First-principles data

## hexagonal ordered FeSn0.5Si0.5 (space group P-6m2), at 6 GPa
PBEsol results
relative change in volume ΔV/V0: -3.372 %

## hexagonal ReMoSe4 (space group P-6m2), at 3 GPa
rev-vdW-DF2 results
relative change in volume ΔV/V0: -5.708 %

## hexagonal GeC (space group P6_3/mmc), at 1 GPa
r²SCAN+D3(BJ) results
relative change in volume ΔV/V0: -3.111 %

## hexagonal Sc5C3N (space group P6_3mc), at 3 GPa
PBEsol results
relative change in volume ΔV/V0: -2.274 %

## trigonal PbSi5C3Ge3 (space group P3m1), at 16 GPa
rev-vdW-DF2 results
relative change in volume ΔV/V0: -13.26 %

## tetragonal Hf2CaSrO6 (space group P4/mmm), at 4 GPa
LDA results
relative change in volume ΔV/V0: -1.982 %

## trigonal ordered Hf0.25Zr0.75N (space group P-3m1), at 12 GPa
PBEsol results
relative change in volume ΔV/V0: -4.006 %

## tetragonal ordered Zr0.75Ti0.25O2 (space group P-4m2), at 2 GPa
PBEsol results
relative change in volume ΔV/V0: -1.059 %

## hexagonal MoSeTe (space group P6_3mc), at 2 GPa
rev-vdW-DF2 results
relative change in volume ΔV/V0: -4.035 %

## hexagonal Pt9Re (space group P-6m2), at 6 GPa
LDA results
relative change in volume ΔV/V0: -1.868 %

## Cs2FI (space group R-3m), at 4.5 GPa
PBE results
relative change in volume ΔV/V0: -19.36 %

## KLiNb2O6 (space group R32), at 3 GPa
PBEsol results
relative change in volume ΔV/V0: -2.203 %